Computed values

## CdMnTe2 [Cm, No. 8]
r²SCAN0 results
maximum site-projected spin moment: 4.502 μB

## Pb2BiAsS6 [C2/m, No. 12]
PET-OMat-S (machine-learned potential) results
lowest q = 0 optical phonon frequency ν_opt (minus sign if imaginary): -68.52 cm^-1

## GaAl2PAs2 [I-4m2, No. 119], (001) in-plane biaxial strain of +3%, no out-of-plane cell relaxation
PBE+D3(BJ) results
strain energy: 20.09 meV per atom
⟨σ_∥⟩ (tension positive): 4.600 GPa

## Zr6Fe7Ga16 [I4/mmm, No. 139]
PBE results
unit-cell edge length a: 8.663 angstrom
c lattice constant: 12.09 angstrom

## C15 Laves phase BaPd2
r2SCAN results
cell volume per atom: 21.5 Å³/atom

## TaV2C3 [P-6m2, No. 187], with the lattice vectors of TaNb2C3
PBE results
density of states within about 0.4 eV of the Fermi energy: 0.657 states/eV per atom

## TaWS4, 2D slab, ε_biax = +1.5% in plane
LDA results
density of states within about 0.2 eV of the Fermi energy: 0.388 states/eV per atom
strain energy: 7.402 meV per atom
mean normal membrane stress (tension positive): 2.523 N/m

## MoCr2Si6 [C222, No. 21], biaxial ε_∥ = -0.5%, (010) plane
PBE results
calculated lowest direct bandgap: 0.463 eV

## Co2NiIn [I4/mmm, No. 139], biaxial ε_∥ = +2.4%, (001) plane
PBE results
unit-cell edge length a: 3.792 angstrom
c lattice constant: 7.415 angstrom
crystallographic density D_x: 9.078 g/cm³
average distance from each atom to its closest neighbor: 2.651 angstrom
shortest bond length from Ni to its first coordination sphere: 2.651 angstrom
longest Ni bond length in the first coordination shell: 2.681 angstrom

## SnWS3Se [P3m1, No. 156], biaxial ε_∥ = -1%, (0001) plane
HSE03 results
calculated lowest direct bandgap: 1.524 eV

## TiWSn6 [C2/m, No. 12]
PET-OMat-S (machine-learned potential) results
cell volume per atom: 22.8 Å³/atom

## ScPS4 [I-4, No. 82]
PBE results
lowest q = 0 optical phonon frequency ν_opt (minus sign if imaginary): 66.52 cm^-1
orientationally averaged electronic relative permittivity ε_r,∞: 5.491
n_∞ (orientational average): 2.343